Calculated properties

DFT (PBEsol) predicts that Mg2Cd3Se3Te2 (R3m) (-2.4% uniaxial strain along [0001]) has an energy relative to the unstrained cell of 2.792 meV/atom and a uniaxial stress, positive in tension of -1.224 GPa.
SevenNet-0 (machine-learned potential) gives C15 ZrCo2 (-0.8% uniaxial strain along [001]) an energy relative to the unstrained cell of 0.288 meV/atom and a uniaxial stress, positive in tension of -0.843 GPa.
hybrid DFT (HSE06) gives La2CrMoO8 (C2) (+3% uniaxial strain along [001]) (remark: doubtful) an energy relative to the unstrained cell of 2.753 meV/atom and a uniaxial stress, positive in tension of 2.404 GPa.
DFT (PBEsol) gives RaSr2Se3 (P-3m1) (-1% biaxial strain in the (11-20) plane) an energy relative to the unstrained cell of 1.681 meV/atom and a mean in-plane stress, positive in tension of -0.844 GPa.
DFT (PBEsol) gives monoclinic SrCaY2Au4Zn4 (C2/m) (+2.4% biaxial strain in the (001) plane, other dimensions held) an energy relative to the unstrained cell of 11.06 meV/atom and a mean in-plane stress, positive in tension of 3.257 GPa.
r²SCAN+D3(BJ) gives ilmenite-type magnesium metagermanate (-3% uniaxial strain along [0001]) an energy relative to the unstrained cell of 7.980 meV/atom and a uniaxial stress, positive in tension of -8.877 GPa.
DFT (PBEsol) predicts that monoclinic AgGaSe2O8 (C2/m) (-3% biaxial strain in the (001) plane) has an energy relative to the unstrained cell of 10.13 meV/atom and a mean in-plane stress, positive in tension of -4.132 GPa.
r²SCAN+SOC predicts that PtCoO2 (R-3m) (+1.5% biaxial strain in the (10-10) plane) has an energy relative to the unstrained cell of 7.959 meV/atom and a mean in-plane stress, positive in tension of 8.161 GPa.
PET-OMat-S (machine-learned potential) predicts that monoclinic ZnCd3SSe2Te (Cm) (+2% uniaxial strain along [010]) has an energy relative to the unstrained cell of 1.652 meV/atom and a uniaxial stress, positive in tension of 0.922 GPa.
PET-OMat-S (machine-learned potential) predicts that sphalerite zinc telluride (-1.2% uniaxial strain along [001]) has an energy relative to the unstrained cell of 0.334 meV/atom and a uniaxial stress, positive in tension of -0.335 GPa.
SevenNet-l3i5 (machine-learned potential) gives Hf2ZrCN2 (P3m1) (+3% uniaxial strain along [11-20]) an energy relative to the unstrained cell of 10.81 meV/atom and a uniaxial stress, positive in tension of 9.411 GPa.
DFT (PBEsol) gives cubic MgCd3O4 (P-43m) (-0.75% uniaxial strain along [110]) an energy relative to the unstrained cell of 0.164 meV/atom and a uniaxial stress, positive in tension of -0.474 GPa.